First-principles data

* MnAgZn$_{3}$ (Cmcm, #63): r2SCAN meta-GGA single-crystal elastic constant C44 59.5 GPa, single-crystal elastic constant C55 48.8 GPa, single-crystal elastic constant C66 38.5 GPa
* Zn2Se3O8 (C2/c): r2SCAN meta-GGA (remark: elastically unstable) single-crystal elastic constant C46 8.0 GPa
* ScZnSn (P6$_{3}$/mmc, #194): r2SCAN meta-GGA single-crystal elastic constant C11 156 GPa, single-crystal elastic constant C12 58.2 GPa, single-crystal elastic constant C13 50.2 GPa, single-crystal elastic constant C33 78.1 GPa, single-crystal elastic constant C44 54.7 GPa
* Ag5Zn3 (P4/mmm): r2SCAN meta-GGA single-crystal elastic constant C11 139 GPa, single-crystal elastic constant C12 78.1 GPa, single-crystal elastic constant C13 104 GPa, single-crystal elastic constant C33 104 GPa, single-crystal elastic constant C44 57.5 GPa, single-crystal elastic constant C66 29.6 GPa
* La$_{9}$In$_{2}$Sn (P4/mmm, #123): r2SCAN meta-GGA single-crystal elastic constant C11 61.6 GPa, single-crystal elastic constant C12 25.2 GPa, single-crystal elastic constant C13 26.4 GPa, single-crystal elastic constant C33 62.6 GPa, single-crystal elastic constant C44 28.6 GPa, single-crystal elastic constant C66 28.1 GPa
* La4RuSi (C2/c): r2SCAN meta-GGA single-crystal elastic constant C44 24.3 GPa, single-crystal elastic constant C55 22.4 GPa, single-crystal elastic constant C66 14.3 GPa, single-crystal elastic constant C15 15.1 GPa, single-crystal elastic constant C25 2.8 GPa, single-crystal elastic constant C35 1.5 GPa
* (S$_{8}$)$_{3}$(AsI$_{3}$) (R3m, #160): r2SCAN+rVV10 single-crystal elastic constant C11 25.9 GPa, single-crystal elastic constant C12 8.9 GPa, single-crystal elastic constant C13 6.1 GPa, single-crystal elastic constant C33 14.9 GPa, single-crystal elastic constant C44 6.0 GPa, single-crystal elastic constant C14 0.9 GPa
* monoclinic LiV$_{2}$(PO$_{4}$)$_{3}$: r2SCAN+U single-crystal elastic constant C11 120 GPa, single-crystal elastic constant C12 51.1 GPa, single-crystal elastic constant C13 27.8 GPa, single-crystal elastic constant C22 190 GPa, single-crystal elastic constant C23 47.9 GPa, single-crystal elastic constant C33 144 GPa
* Sr2PdZn2P3 (P63/mmc): r2SCAN meta-GGA single-crystal elastic constant C11 147 GPa, single-crystal elastic constant C12 55.9 GPa, single-crystal elastic constant C13 36.9 GPa, single-crystal elastic constant C33 125 GPa, single-crystal elastic constant C44 36.4 GPa
* La$_{2}$Pd$_{3}$Zn$_{4}$Sn (P$\bar{4}$m2, #115): r2SCAN meta-GGA single-crystal elastic constant C11 120 GPa, single-crystal elastic constant C12 65.4 GPa, single-crystal elastic constant C13 87.3 GPa, single-crystal elastic constant C33 125 GPa, single-crystal elastic constant C44 28.1 GPa, single-crystal elastic constant C66 8.4 GPa
* Ce(HPO$_{3}$)$_{2}$ (P$\bar{3}$m1, #164): r2SCAN+rVV10 single-crystal elastic constant C11 121 GPa, single-crystal elastic constant C12 48.0 GPa, single-crystal elastic constant C13 21.4 GPa, single-crystal elastic constant C33 21.6 GPa, single-crystal elastic constant C44 9.5 GPa, single-crystal elastic constant C14 7.4 GPa
* Mg$_{3}$Au$_{2}$Zn (P4/mmm, #123): r2SCAN meta-GGA single-crystal elastic constant C11 96.4 GPa, single-crystal elastic constant C12 73.2 GPa, single-crystal elastic constant C13 67.7 GPa, single-crystal elastic constant C33 94.6 GPa, single-crystal elastic constant C44 57.4 GPa, single-crystal elastic constant C66 56.5 GPa
* Na$_{3}$B$_{6}$O$_{10}$Cl (P2$_{1}$2$_{1}$2$_{1}$, #19): r2SCAN meta-GGA single-crystal elastic constant C11 45.8 GPa, single-crystal elastic constant C12 43.4 GPa, single-crystal elastic constant C13 9.1 GPa, single-crystal elastic constant C22 115 GPa, single-crystal elastic constant C23 12.5 GPa, single-crystal elastic constant C33 140 GPa
* Sc$_{2}$MgAu$_{2}$ (P4/mbm, #127): r2SCAN meta-GGA single-crystal elastic constant C11 131 GPa, single-crystal elastic constant C12 81.6 GPa, single-crystal elastic constant C13 77.7 GPa, single-crystal elastic constant C33 124 GPa, single-crystal elastic constant C44 32.4 GPa, single-crystal elastic constant C66 40.1 GPa
* MgGaAlTe$_{4}$ (I$\bar{4}$, #82): r2SCAN+rVV10 single-crystal elastic constant C11 47.0 GPa, single-crystal elastic constant C12 20.0 GPa, single-crystal elastic constant C13 27.4 GPa, single-crystal elastic constant C33 46.0 GPa, single-crystal elastic constant C44 26.2 GPa, single-crystal elastic constant C66 21.3 GPa
* RhPdBi2 (P-3m1): r2SCAN meta-GGA single-crystal elastic constant C11 143 GPa, single-crystal elastic constant C12 96.2 GPa, single-crystal elastic constant C13 85.5 GPa, single-crystal elastic constant C33 169 GPa, single-crystal elastic constant C44 43.6 GPa, single-crystal elastic constant C14 2.1 GPa
* CuNiSe$_{4}$ (C2/m, #12): r2SCAN meta-GGA (remark: elastically unstable) single-crystal elastic constant C11 97.7 GPa, single-crystal elastic constant C12 58.3 GPa, single-crystal elastic constant C13 32.7 GPa, single-crystal elastic constant C22 119 GPa, single-crystal elastic constant C23 34.5 GPa, single-crystal elastic constant C33 108 GPa
* Ag$_{2}$GaSbTe$_{4}$ (Fmm2, #42): r2SCAN+rVV10 single-crystal elastic constant C11 54.4 GPa, single-crystal elastic constant C12 22.5 GPa, single-crystal elastic constant C13 23.3 GPa, single-crystal elastic constant C22 103 GPa, single-crystal elastic constant C23 38.3 GPa, single-crystal elastic constant C33 33.3 GPa
* In$_{12}$GeBi$_{3}$ (P4/mmm, #123): r2SCAN meta-GGA single-crystal elastic constant C11 51.3 GPa, single-crystal elastic constant C12 43.3 GPa, single-crystal elastic constant C13 36.0 GPa, single-crystal elastic constant C33 51.0 GPa, single-crystal elastic constant C44 7.0 GPa, single-crystal elastic constant C66 2.5 GPa
* SrCaSi$_{2}$P$_{4}$ (I$\bar{4}$, #82): r2SCAN meta-GGA (remark: elastically unstable) single-crystal elastic constant C11 144 GPa, single-crystal elastic constant C12 57.5 GPa, single-crystal elastic constant C13 40.5 GPa, single-crystal elastic constant C33 55.4 GPa, single-crystal elastic constant C44 29.8 GPa, single-crystal elastic constant C66 1.6 GPa
* YNb2Fe9 (R-3m): r2SCAN meta-GGA single-crystal elastic constant C11 277 GPa, single-crystal elastic constant C12 87.9 GPa, single-crystal elastic constant C13 86.2 GPa, single-crystal elastic constant C33 277 GPa, single-crystal elastic constant C44 79.6 GPa, single-crystal elastic constant C14 11.4 GPa
* MgNiF$_{4}$ (Cmmm, #65): r2SCAN+U single-crystal elastic constant C44 53.6 GPa, single-crystal elastic constant C55 47.3 GPa, single-crystal elastic constant C66 19.1 GPa
* K$_{3}$MnF$_{6}$ (P2$_{1}$/c, #14): r2SCAN+U single-crystal elastic constant C46 5.4 GPa
* Sc$_{6}$Mg$_{2}$O (Fm$\bar{3}$m, #225): r2SCAN meta-GGA single-crystal elastic constant C11 100 GPa, single-crystal elastic constant C12 47.9 GPa, single-crystal elastic constant C44 61.8 GPa